Simulation summary

At the r2SCAN+rVV10 level, the anatase polymorph of TiO2 with 1 Ti-site vacancy and substitution of 4 O by F per 16 formula units (lowest arrangement found, stress-free, space group C2, the ideal anatase cell's axes a ≤ b) (remark: this method missed its lab check) shows a frequency of the a-polarised soft phonon of 260 1/cm, an ω_soft (E ∥ b) of 260 1/cm, a soft-mode frequency (E ∥ c) of 330 1/cm, a relative contribution of the soft mode to the lattice dielectric constant along a of 0.17, a ratio of the soft-mode dielectric strength to the ionic permittivity along b of 0.17 and a soft-mode share of the c-axis lattice permittivity of 0.26.
According to rev-vdW-DF2 on r2SCAN+rVV10 geometries, one Ne atom on free-standing monolayer h-BN with a four-atom hole (one N and its three neighbours) whose 6 rim atoms each carry one H (remark: r2SCAN+rVV10 missed its lab check on the few such cases measured; partly strain, at r2SCAN+rVV10's lattice constant) has a permeation transition-state energy relative to the gas phase of 0.57 eV and an Ea for membrane permeation (from the physisorbed state) of 0.61 eV.
At the ωB97M-V//ωB97X-D3(BJ) level, the gas-phase dissociation La(vinyl)Cl2⁺ (rearranged) → La(vinyl)Cl + Cl⁺ (remark: not checked against measurements) shows an E_diss at 0 K of 10.12 eV.
According to DFT-r2SCAN, Zr substituting for Mg in B1 MgO (in its lowest form at each charge) (remark: not checked against measurements) has a (2+/+) CTL above the VBM of 4.18 eV, a linear pressure coefficient of ε(+2/+1) − E_VBM of -6 meV/GPa and a d[EC − ε(+2/+1)]/dP of 67 meV/GPa.
At the DLPNO-CCSD(T)/CBS//B3LYP-D4 plus ωB97M-V/SMD solvation level, Si–O bond cleavage in Si(OH)3-OSiH3 (a cluster model of SiO2) by H2O2 in aqueous solution with the reagent's O–O bond left intact (3 further explicit waters, etchant at 1 mol/L, associative path) (remark: this method missed its lab check) shows an overall free-energy barrier ΔG‡ (25 °C, largest climb from the reactants or any earlier minimum) of 98.2 kJ/mol and a log10 k (Eyring, per bond, k in s⁻¹, 25 °C, 1 M etchant) of -4.4.
According to r2SCAN + dilute-defect thermodynamics, Al on Mo's site in Al8Mo3 in C2/m (the 2a Mo site, cell with β = 101°) (remark: not checked against measurements) has an effective E_f of the defect in stoichiometric material at low T of 3.16 eV.
At the LAK level, F on O's site in a stack of orthorhombic Hf0.5Zr0.5O2 between W(001) electrodes with 6.0 more O per nm² (2.4 Å from the electrode's outer plane at interface 1, at a site bonded to 1 W + 2 Zr, 7.5×10¹³ per cm²) (remark: one site in one model) shows a number of electrons the electrode gains from the defect, from Bader analysis of 0.50 and a Bader charge on F of -0.81 e.
According to r2SCAN+rVV10, the etch step (*Si)SiH(OH)2 → *SiH + Si(OH)2(g) (Si(OH)2 leaving) on Si(111) covered by 1 ML H (one per top Si atom) (1.15 nm² cell) (remark: this method missed its lab check on desorption) has an overall reaction energy to the desorbed products of 1.78 eV and a desorption energy (E_des) of the gas-phase product of 0.20 eV.
At the r2SCAN on r2SCAN+rVV10 geometries level, a surface Zn atom (bonded to 3 O, and to Cl of the adsorbate; 1.7 Å below the adsorbate-free surface's top heavy atom) beside reacted SiHCl3 (split into Cl2HSi (on O and Zn) and Cl (on Ga)) on clean surface of InGaZnO4 in the amorphous phase (coverage 0.86 per nm²) (remark: one small patch, and a learned potential made the glass; other products may be lower) shows a ground-state Bader charge of Zn of 1.28 e and an atoms-in-molecules (AIM) charge on Zn with the core vacancy present and its charge counted of 1.87 e.
At the r2SCAN ΔSCF on r2SCAN+rVV10 geometries level, a Cl atom (in a molecule with no bond to the surface; bonded to 3 F) of intact adsorbed ClF3 on non-crystalline SiO2 carrying 4.1 OH per nm² of surface (coverage 0.69 per nm²) (remark: not checked against measurements; one small patch, and a learned potential made the glass; the surface is metastable, as it has a lower form) shows a Cl 2p3/2 BE shift, initial-state part (reference: Cl bonded to 3 F in gas-phase ClF3) of 0.02 eV.
According to LC-ωPBE-D3(BJ)/SMD//B3LYP-D4, the aqueous cleavage of the Si-N bond of Si(NH2)2(OH)-NHSiH3 (a cluster model of silicon nitride) by H2O2 (keeping its O-O bond) (3 further explicit waters, etchant at 1 mol/L, associative path) (remark: this method missed its lab check; the change with temperature is unreliable; ωB97M-V's Si-N barriers are far below those from measured etch rates) has a log10 k (Eyring, per bond, k in s⁻¹, 80 °C, 1 M etchant) of 2.0.
According to B2GP-PLYP-D3(BJ)//ωB97X-D3(BJ), dissociative electron attachment to gas-phase SnCl3(O2CH) yielding Cl⁻ and SnCl2(O2CH) (remark: not checked against measurements) has a 0 K thermochemical limit for the reaction of -0.06 eV.